DFT results

According to r2SCAN meta-GGA, Ba3SnSi2O8 (space group C2) has a volume per atom of 16 Å^3/atom.
At the r2SCAN meta-GGA level, BaCu3 (space group R3m) shows a magnetic moment per atom of 0.0 μB/atom.
According to r2SCAN meta-GGA, MgNiGeO4 (space group Imma) has a shear elastic modulus of 99 GPa and a Young's modulus of elasticity of 253 GPa.
At the r2SCAN meta-GGA level, ordered Ta0.5Nb0.5N (space group P63mc) shows a shear elastic modulus of 234 GPa and a Young's modulus of elasticity of 573 GPa.
At the HSE06 hybrid DFT level, BaLaTiN3 (space group C2/c) shows a calculated lowest direct bandgap of 2.68 eV and a bandgap calculated with spin–orbit coupling (SOC) of 2.66 eV.
According to r2SCAN meta-GGA, Y2Hf3 (space group Cmcm) has a density ρ of 8.79 g/cc, an E_hull (compound itself excluded from the hull) of 65 meV atom⁻¹, an E_coh per atom of 5.40 eV per atom and a total density of states (TDOS) at EF of 0.62 per eV per atom.
According to r²SCAN+rVV10, a (11-20)-oriented surface of rhombohedral NaNbO3 (space group R3c) (against: InP) (remark: a learned potential puts a cut that couldn't be used 0.18 J/m² lower) has an ionisation potential from a semi-local functional of 7.17 eV and an electron affinity (semilocal DFT) of 3.83 eV.
According to r2SCAN meta-GGA, a (010)-oriented surface of CuVS3 (space group Pmn21) has a valence band maximum below the vacuum level of 5.9 eV.
At the band alignment (HSE06, as a correction to r²SCAN+rVV10) level, a (21-31)-oriented surface of Ac6WO12 (space group R-3) (against: Si) (remark: about 0.3 eV more on a face of like energy) shows a HSE06 electron injection barrier from silicon at the most stable face of 2.69 eV.
At the r2SCAN meta-GGA level, CsOs2As2 (space group I4/mmm) shows a shear elastic modulus of 28 GPa and a Young's modulus of elasticity of 73 GPa.
According to r²SCAN, with faces that a learned potential relaxed and DFT didn't, B2 RuAl (space group Pm-3m) has a 5 nm particle formation energy from slabs optimized with a machine learning potential rather than DFT of -0.420 eV per atom.
According to r2SCAN meta-GGA, NaCuMgTe2 (space group P3m1) has a magnetic moment per atom of 0.0 μB/atom.